Compound  Symmetry  Case  Functional  Remark  Highest-frequency Γ mode without LO–TO splitting [cm^-1]
Ni2N (dinickel nitride)  Pbcn, No. 60  -  SevenNet-0 (machine-learned potential)  doubtful: it relaxed to a cell whose proportions differ from the given one's by over 8%; without LO-TO splitting  433
Rh-Ni-Ag compound Rh2NiAg3  C2/m, No. 12  -  MACE-MPA-0 (machine-learned potential)  without LO-TO splitting  195
Co-Pt-Ag-Al compound CoPtAgAl3  I4/mmm, No. 139  -  DFT-PBEsol  without LO-TO splitting  347
cesium rhodium chloride Cs2RhCl5  P4/mmm, No. 123  -  SevenNet-0 (machine-learned potential)  without LO-TO splitting  282
C7H5IO2  P2_1, No. 4  pressurized to 3 GPa  rVV10  without LO-TO splitting  3154
Mo-Ni-Cu compound MoNi3Cu4  P-4m2, No. 115  -  PET-OMat-S (machine-learned potential)  without LO-TO splitting  265
lutetium zinc silicide Lu2ZnSi  P4/mmm, No. 123  -  SevenNet-0 (machine-learned potential)  without LO-TO splitting  201
C4 Nb2 Si1 Zr1  P3m1, No. 156  -  MACE-MPA-0 (machine-learned potential)  without LO-TO splitting  651
Cu2 Pb1 Se2 Te1  Imm2, No. 44  -  PET-MAD-S 1.6 (machine-learned potential)  without LO-TO splitting  201
As2 Cu2 Hf2 Pb1 Si1  P-4m2, No. 115  -  DFT-HSE06  without LO-TO splitting  324
sodium cadmium lead antimonide NaCdPbSb  F-43m, No. 216  -  vdW-DF3-opt2  without LO-TO splitting  132
cesium sodium manganese hydride CsNaMnH6  F-43m, No. 216  -  WC  without LO-TO splitting  1708
Ta-Nb-Cr-Co compound TaNbCr2Co2  Imm2, No. 44  -  PET-OMat-S (machine-learned potential)  without LO-TO splitting  321
MnPd2Ga  I4/mmm  -  MACE-MPA-0 (machine-learned potential)  without LO-TO splitting  207
As1 Te1 U1  P4/nmm, No. 129  under biaxial strain of +3% in the (001) plane  DFT-r2SCAN  doubtful; without LO-TO splitting  172
BeAsP  Pna21  -  PET-OMAD-S (machine-learned potential)  without LO-TO splitting  599